Calculated properties

Calculations on the reaction TiCpCl3* + H* → TiCl3* + CpH* on Si-terminated TiSi(210) (axes b < c < a) with optB88-vdW//rev-vdW-DF2 (remark: the same calculation in rev-vdW-DF2 missed its lab check; the saddle is only one stage's, and another may be higher; a lower path, on which other bonds change too, may exist; a much lower path may exist; DFT didn't follow the whole path) yield an activation energy relative to the separately adsorbed reactants of 1.41 eV.
Calculations on gas-phase bond cleavage in ReF₅⁻ yielding ReF₄ + F⁻ with ωB97M-V//ωB97X-D3(BJ) (remark: not checked against measurements) yield a dissociation energy at 0 K of 4.08 eV.